Computed values

YSc2Pd4In (R-3m), (10-10) surface, 6.7 Å film by DFT (PBEsol) -> work function 3.5 eV